Task: estimate the r2SCAN result for a hexagonal Laves phase YOs₂(101̄0) slab (Y₂Os-terminated, with 2 Os beneath).
Answer: surface energy 2.24 J/m2

Task: estimate the HSE06 result for an orthorhombic Sr₇GeN₆(101) slab (Pbcn, no. 60) (Sr-terminated, with Sr and SrN beneath, from the bulk band edges).
Answer: electron affinity 0.40 eV

Q: What does HSE06 give for a Li_Ta center in rhombohedral Li₈TaNb₇O₂₄ (R3, no. 146)?
A: The transition level above valence band (+1/0) is 1.67 eV, the transition level below conduction band (+1/0) is 3.45 eV, the transition level above valence band (0/-1) is 1.88 eV and the transition level below conduction band (0/-1) is 3.25 eV.

Task: estimate the r2SCAN with HSE06 band edges result for a La_Ba center in trigonal BaMg₅As₄ (P3̄m1, no. 164) (optimal growth conditions for forming the defect).
Answer: formation energy with Fermi level at valence band top (charge +1) -1.12 eV and formation energy with Fermi level at valence band top (charge 0) 0.24 eV

Task: estimate the r2SCAN result for the (311) surface of SrIr2 (Fd-3m) (ending in Sr over 3 Ir).
Answer: work function 3.05 eV

Q: What does HSE06 give for a monoclinic BaW₂O₆(001) slab (C2/m, no. 12) (terminated by half a layer of Ba, with 3 O beneath, from the bulk band edges)?
A: The electron affinity is 0.40 eV.

Task: estimate the r2SCAN+rVV10 result for monoclinic IrBi₂ (C2/m, no. 12).
Answer: volume 25.7 Å³/atom

Q: What does r2SCAN give for a N_Se center in 2H-WSe₂ (remark: at or just beyond a band edge in HSE06)?
A: The transition level above valence band (+1/0) is -0.10 eV.

Q: What does r2SCAN give for a hexagonal SrZn₅(101̄1) slab (P6/mmm, no. 191) (terminated by half a layer of Zn, with Zn and SrZn₂ beneath)?
A: The work function is 3.83 eV.

Q: What does r2SCAN with HSE06 band edges give for interstitial As in InGa7As8 (F-43m)?
A: The zero phonon line (hole capture at charge 0) is 0.75 eV and the relaxation energy (hole capture at charge 0) is 0.64 eV.

Q: What does r2SCAN give for a neutral Ba vacancy in Ba6In5N (R-3c) (Ba-rich)?
A: The unrelaxed formation energy is 2.39 eV.

Task: estimate the r2SCAN result for a tetragonal Bi₂Cu₂O₂TeSe(101) slab (P4mm, no. 99) (Bi-terminated, with O beneath and, on the other side, Bi-terminated, with Cu beneath).
Answer: mean surface energy 0.42 J/m² and mean tensile surface stress averaged over directions 0.2 N/m

Task: estimate the r2SCAN with HSE06 band edges result for a Si_N center in wurtzite BN (optimal growth conditions for forming the defect) (remark: further charges may be stable).
Answer: formation energy with Fermi level at valence band top (charge 0) 9.75 eV and formation energy with Fermi level at valence band top (charge -1) 12.72 eV

Task: estimate the r2SCAN result for a hexagonal TaSi₂(101̄1) slab (terminated by half a layer of Si, with Si beneath).
Answer: tensile surface stress averaged over directions 2.5 N/m

Task: estimate the RPA+ on r2SCAN's orbitals result for Cl migration by the interstitial mechanism in ZrO2 (monoclinic, charge +1) (remark: The r2SCAN search in 96 sites also met a path whose top is at only about 1.2 eV; this method missed its lab check).
Answer: migration barrier (within the (1 0 0) plane) 1.63 eV

Q: What does HSE06 give for Si hopping between interstitial positions in zincblende GaAs (charge state +2)?
A: The migration barrier (in all three dimensions) is 1.07 eV.

Q: What does r2SCAN give for a B2 IrAl(111) slab (Pm3̄m, no. 221) (Ir-terminated, with Al beneath and, on the other side, Al-terminated, with Ir beneath)?
A: The mean surface energy is 2.52 J/m² and the mean tensile surface stress averaged over directions is 3.0 N/m.

Q: What does r2SCAN give for a V_Ba⁰ center in cubic Ba₆Mg₂₃ (Fm3̄m, no. 225) (Ba-rich chemical potentials)?
A: The unrelaxed formation energy is 2.13 eV and the change of net moment is -0.1 μB.

Task: estimate the r2SCAN result for the (112̄0) surface of rhombohedral Li₂(BH₄)(NH₂) (R3̄, no. 148) (H-terminated, with 2 H and Li beneath).
Answer: surface energy 0.19 J/m2

Task: estimate the r2SCAN with HSE06 band edges result for a Mg_Al center in orthorhombic Al₂O₃ (Pna2₁, no. 33) (4a site (0.18, 0.66, 0.01), most favorable growth conditions for the defect) (remark: further charges may be stable).
Answer: formation energy with Fermi level in mid gap -0.13 eV

Task: estimate the r2SCAN result for a Nb₇Ni₆ μ phase(101̄1) slab (Nb-terminated, with Ni beneath).
Answer: work function 4.29 eV

Q: What does r2SCAN give for the (10-1) surface of GdTa3O9 (P21/m) (ending in 2 O over Gd and O)?
A: The filled surface states above valence top is 0.34 eV and the tensile surface stress averaged over directions is -0.7 N/m.

Q: What does DD-RSH-CAM give for interstitial H in spinel ZnIn2O4 (Fd-3m)?
A: The transition level above valence band (+1/0) is 4.15 eV and the transition level below conduction band (+1/0) is 0.03 eV.

Q: What does HSE06 give for S on N's site in Hf2N2Se (P63/mmc)?
A: The transition level above valence band (+1/0) is 1.46 eV and the transition level below conduction band (+1/0) is 0.01 eV.

Task: estimate the r2SCAN result for a V_Nb⁰ center in C14 Laves phase NbFe₂ (Nb-rich chemical potentials).
Answer: unrelaxed formation energy 3.55 eV and change of net moment -3.9 μB

Task: estimate the r2SCAN with HSE06 band edges result for a Sr_Rb center in orthorhombic RbOH·H₂O (Cmc2₁, no. 36) (optimal growth conditions for forming the defect).
Answer: formation energy with Fermi level at valence band top (charge +1) -2.49 eV, formation energy with Fermi level at valence band top (charge 0) 3.50 eV and formation energy with Fermi level at valence band top (charge -1) 9.88 eV

Q: What does HSE06 give for a random alloy of CuAl0.5In0.5Se2 (I-42d)?
A: The computed band gap is 1.38 eV.

Q: What does r2SCAN+rVV10 with HSE06 band edges give for a Mg_Sc center in orthorhombic ScInTe₃ (Cmc2₁, no. 36) (optimal growth conditions for forming the defect)?
A: The formation energy with Fermi level in mid gap is 0.05 eV.

Task: estimate the r2SCAN result for an orthorhombic Co₂P(100) slab (Co-terminated, with Co, P, P, Co, Co and Co beneath).
Answer: outer atoms move out from slab middle (Co) -0.39 Å

Task: estimate the HSE06 result for a monoclinic CuAlTeS(111̄) slab (Cc, no. 9) (Cu-terminated, with S and Cu beneath, from the bulk band edges).
Answer: electron affinity 3.18 eV

Q: What does r2SCAN+U give for the (01-15) surface of Zn2FeAl3O8 (R-3m) (ending in half a plane of Al over 2 O)?
A: The computed gap at face is 0.72 eV.

Q: What does r2SCAN+rVV10 with HSE06 band edges give for a Ni_Pt center in cubic Rb₂PtCl₆ (Fm3̄m, no. 225) (optimal growth conditions for forming the defect) (remark: further charges may be stable)?
A: The formation energy with Fermi level at valence band top (charge 0) is 1.75 eV, the formation energy with Fermi level at valence band top (charge -1) is 3.93 eV and the formation energy with Fermi level at valence band top (charge -2) is 7.02 eV.